{"compound": "amorphous 2:3:1 indium-gallium-zinc oxide", "system": "O atom (bonded to 2 In and 1 Zn; 2.28 Å from the defect) at an O vacancy holding one H (charge -1; as H on metal; the missing O was bonded to 2 In and 1 Ga; nearest metals In at 1.6 Å, Ga at 2.4 Å, In at 2.4 Å, Ga at 2.8 Å and Zn at 3.1 Å)", "method": "DFT-r2SCAN", "remark": "such values missed their lab check; a learned potential made the glass; metals trap two of the electrons, and in HSE06 such forms are almost never as stable as charge +1", "quadrupole coupling C_Q of ¹⁷O [MHz]": 3.19, "field-gradient asymmetry η": 0.81}
{"compound": "β-Si3N4(0001) with 6.0 NH2 and 6.0 NH per nm²", "system": "reaction N-H* + VOCl3 → N-VOCl2* + HCl (first ligand exchange), 1.50 nm² cell", "method": "transition-state theory on HSE06-D3(BJ)//r2SCAN+rVV10 with a ωB97M-V cluster correction", "remark": "r2SCAN+rVV10 missed its lab check on barriers", "log10 of the rate of crossing the barrier in s⁻¹ (from the gas at 1 Torr, per free site, 400 °C)": 4.3, "log10 of the rate constant of crossing the barrier in s⁻¹ (from the adsorbed state, 100 °C)": 6.4, "log10 of the rate constant of crossing the barrier in s⁻¹ (from the adsorbed state, 200 °C)": 7.7, "log10 of the rate constant of crossing the barrier in s⁻¹ (from the adsorbed state, 300 °C)": 8.6, "log10 of the rate constant of crossing the barrier in s⁻¹ (from the adsorbed state, 400 °C)": 9.2}
{"compound": "Mo(110) (clean)", "system": "band of the symmetric C-H stretch of CH3 bonded to three Mo (one mode per cell) at the reacting site before the step Me* → CH2* + H* (earlier: Me is adsorbed alone), slab model with a cell area of 1.1 nm²", "method": "DFT-PBEsol", "remark": "such values missed their lab check in r2SCAN+rVV10", "harmonic wavenumber [cm-1]": 2616}
{"compound": "CuCl(110)", "system": "reaction Cu(hfac)* → Cu vacancy + Cu(hfac)(g) at a top Cu atom (originally bonded to 3 Cl), 1.60 nm² cell", "method": "rev-vdW-DF2//r2SCAN+rVV10", "remark": "not checked against measurements; the whole slab distorted, so it may not be the real surface", "desorption energy of the etch product [eV]": 1.93}